Simulation summary

formula  case  functional  result
Ir(111) with adsorbed cyclo-CCH(O)CH₂CH₂CCHCH₂CH  -  rev-vdW-DF2  net Bader charge of the adsorbate -0.74 e; work function change upon adsorption at one adsorbate per 1.03 nm² -1.07 eV; highest-frequency harmonic mode of the adsorbate 2998 cm^-1
NH₂(ad) on a Ru(0001) slab preloaded with 1.9 C5H4Et groups per nm²  surface cell area 1.59 nm²  rev-vdW-DF2  net Bader charge of the adsorbate -0.37 e; ΔΦ (after minus before adsorption) -0.13 eV; highest-frequency harmonic mode of the adsorbate 3413 cm^-1
CH₂CC on Mo(111)  -  rev-vdW-DF2  net Bader charge of the adsorbate -1.63 e; work function change upon adsorption at one adsorbate per 1.2 nm² -0.01 eV; highest-frequency harmonic mode of the adsorbate 3023 cm^-1
NH2N adsorbed on N/Ti-terminated TiN(100)  -  rev-vdW-DF2  net Bader charge of the adsorbate -0.78 e; work function change upon adsorption at one adsorbate per 1.07 nm² 0.12 eV; highest-frequency harmonic mode of the adsorbate 3305 cm^-1